Calculated properties

Formula & Symmetry & Case & Theory & r²SCAN+U emission energy E$_{em}$ of Mn²⁺ [eV] \\
\hline
K$_{2}$ZnAlF$_{7}$ & Imma & - & r2SCAN+U, scaled to measurement & 2.21 \\
Mg2Al2Te2S3 & P-3m1 & - & r2SCAN+U, scaled to measurement & 1.83 \\
MgBeSe$_{2}$ & I-42d & - & r2SCAN+U, scaled to measurement & 2.14 \\
calcium tungsten oxide & I4$_{1}$/a & - & r2SCAN+U, scaled to measurement & 2.27 \\
MgCdBr4 & R-3m & ion: Mn2+, site: Mg & r2SCAN+U, scaled to measurement & 1.977 \\
double perovskite Ba$_{2}$MgTeO$_{6}$ & - & - & r2SCAN+U, scaled to measurement & 2.24 \\
ordered Mg$_{0.2}$Zn$_{0.8}$Se & I-4 & - & r2SCAN+U, scaled to measurement & 2.27 \\
clinopyroxene MgGeO3 & C2/c & - & r2SCAN+U, scaled to measurement & 1.81 \\
CdSiN$_{2}$ & I-42d & - & r2SCAN+U, scaled to measurement & 2.03 \\
KCdI$_{3}$ & Pnma & ion: Mn2+ & r2SCAN+U, scaled to measurement & 1.859 \\
Ca4GaNbO8 & P21/c & - & r2SCAN+U, scaled to measurement & 1.86 \\
Mg$_{2}$SnS$_{4}$ & Pnma & - & r2SCAN+U, scaled to measurement & 1.69 \\